Calculated properties

orthorhombic Ca2GeSe3 [Immm, #71], electrons by r²SCAN with spin–orbit coupling → Seebeck coefficient (1e+18 cm⁻³ doping, 900 K) -629 uV/K, Seebeck coefficient (1e+19 cm⁻³ doping, 900 K) -431 uV/K, Seebeck coefficient (1e+20 cm⁻³ doping, 900 K) -237 uV/K, Seebeck coefficient (1e+21 cm⁻³ doping, 900 K) -77 uV/K
cubic Pt2Sc2O7 [Fd-3m, #227], holes by r²SCAN with spin–orbit coupling → Seebeck coefficient (1e+18 cm⁻³ doping, 900 K) 837 uV/K, Seebeck coefficient (1e+19 cm⁻³ doping, 900 K) 639 uV/K, Seebeck coefficient (1e+20 cm⁻³ doping, 900 K) 440 uV/K, Seebeck coefficient (1e+21 cm⁻³ doping, 900 K) 241 uV/K
monoclinic Si2TeSe3 [Cm, #8], holes by r²SCAN with spin–orbit coupling → Seebeck coefficient (1e+18 cm⁻³ doping, 900 K) 738 uV/K, Seebeck coefficient (1e+19 cm⁻³ doping, 900 K) 540 uV/K, Seebeck coefficient (1e+20 cm⁻³ doping, 900 K) 342 uV/K, Seebeck coefficient (1e+21 cm⁻³ doping, 900 K) 147 uV/K
tetragonal Ba2AuInO4 [P4/mmm, #123], electrons by r²SCAN with spin–orbit coupling → Seebeck coefficient (1e+18 cm⁻³ doping, 900 K) -707 uV/K, Seebeck coefficient (1e+19 cm⁻³ doping, 900 K) -509 uV/K, Seebeck coefficient (1e+20 cm⁻³ doping, 900 K) -312 uV/K, Seebeck coefficient (1e+21 cm⁻³ doping, 900 K) -128 uV/K
orthorhombic Rb2AgVS4 [Fddd, #70], holes by HSE06 with spin–orbit coupling → Seebeck coefficient (1e+18 cm⁻³ doping, 900 K) 763 uV/K, Seebeck coefficient (1e+19 cm⁻³ doping, 900 K) 564 uV/K, Seebeck coefficient (1e+20 cm⁻³ doping, 900 K) 367 uV/K, Seebeck coefficient (1e+21 cm⁻³ doping, 900 K) 179 uV/K
orthorhombic CsPO3 [Pnma, #62], electrons by HSE06 with spin–orbit coupling → Seebeck coefficient (1e+18 cm⁻³ doping, 900 K) -542 uV/K, Seebeck coefficient (1e+19 cm⁻³ doping, 900 K) -345 uV/K, Seebeck coefficient (1e+20 cm⁻³ doping, 900 K) -162 uV/K
rhombohedral InAl(BO3)2 [R-3, #148], electrons by HSE06 with spin–orbit coupling → Seebeck coefficient (1e+18 cm⁻³ doping, 900 K) -580 uV/K, Seebeck coefficient (1e+19 cm⁻³ doping, 900 K) -382 uV/K, Seebeck coefficient (1e+20 cm⁻³ doping, 900 K) -194 uV/K, Seebeck coefficient (1e+21 cm⁻³ doping, 900 K) -61 uV/K
orthorhombic Sr2CaAsN [Imma, #74], electrons by HSE06 with spin–orbit coupling → Seebeck coefficient (1e+18 cm⁻³ doping, 900 K) -470 uV/K, Seebeck coefficient (1e+19 cm⁻³ doping, 900 K) -278 uV/K, Seebeck coefficient (1e+20 cm⁻³ doping, 900 K) -125 uV/K